DFT results

Task: estimate the HSE06+D3 result for CuNCO (space group P21/m) (-0.75% biaxial strain in the (001) plane).
Answer: longest O–X distance (X = first-shell neighbor) 1.179 Å and lattice strain Δd/d0 of the (001) planes 0.786 %

Q: What does r²SCAN give for KAsHf₂O₆ (space group #38) (pressurized to 3 GPa)?
A: The longest O–X distance (X = first-shell neighbor) is 2.222 Å and the volume change is -1.877 %.

Q: What does HSE06+D3 give for C₄H₆N₆O₃ (space group #15) (+2.4% (001) biaxial strain)?
A: The longest O–X distance (X = first-shell neighbor) is 1.352 Å.

Task: estimate the r²SCAN result for Bi₂InO₄F (space group #12) (+0.8% (001) biaxial strain).
Answer: longest O–X distance (X = first-shell neighbor) 2.489 Å and lattice strain Δd/d0 of the (001) planes -0.572 %

Task: estimate the r²SCAN result for aluminum gallium niobium oxide (AlGaNb₂O₈) (space group #8) (+0.5% strain applied along the [001] axis).
Answer: longest O–X distance (X = first-shell neighbor) 2.206 Å and avg. transverse strain εT -0.150 %

Q: What does HSE06 give for Ge₂N₂O (space group #36)?
A: The longest O–X distance (X = first-shell neighbor) is 1.751 Å.

Task: estimate the r²SCAN result for strontium orthostannate (Sr₂SnO₄) (space group #14) (-0.8% strain applied along the [010] axis).
Answer: longest O–X distance (X = first-shell neighbor) 1.987 Å and avg. transverse strain εT 0.259 %

Task: estimate the r²SCAN result for ordered Ge₀.₅Sn₀.₅O₂ (space group #5) (pressurized to 7.5 GPa).
Answer: longest O–X distance (X = first-shell neighbor) 2.069 Å and volume change -30.11 %

Q: What does r2SCAN+D3(BJ) give for C6H11NO2 (space group Pna21) (at 6 GPa)?
A: The longest O–X distance (X = first-shell neighbor) is 1.259 Å and the volume change is -14.97 %.

Q: What does r2SCAN+rVV10 give for C₁₀HgMn₂O₁₀ (space group #2) (+1.5% (010) biaxial strain)?
A: The longest O–X distance (X = first-shell neighbor) is 1.148 Å and the lattice strain Δd/d0 of the (010) planes is -0.967 %.

Q: What does r²SCAN give for SiGe₅O₁₂ (space group #8) (pressurized to 1.5 GPa)?
A: The longest O–X distance (X = first-shell neighbor) is 1.762 Å and the volume change is -4.205 %.

Task: estimate the r²SCAN result for potassium lithium zinc oxide (KLiZnO₂) (space group #12) (+3.6% strain applied along the [001] axis).
Answer: longest O–X distance (X = first-shell neighbor) 2.115 Å and avg. transverse strain εT -0.712 %

Q: What does r2SCAN+D3(BJ) give for C₁₀H₂I₂O₂S₂ (space group #14) (pressurized to 3 GPa)?
A: The longest O–X distance (X = first-shell neighbor) is 1.227 Å and the volume change is -14.40 %.

Q: What does r²SCAN give for barium silver gold oxide (Ba₄AgAuO₆) (space group #63) (pressurized to 20 GPa)?
A: The longest O–X distance (X = first-shell neighbor) is 2.078 Å and the volume change is -16.25 %.

Task: estimate the r²SCAN result for Ti3InO (space group Cmcm).
Answer: longest O–X distance (X = first-shell neighbor) 2.215 Å

Q: What does HSE06 give for NaAs3O4I2 (space group Amm2) (at 2 GPa)?
A: The longest O–X distance (X = first-shell neighbor) is 2.062 Å and the volume change is -5.240 %.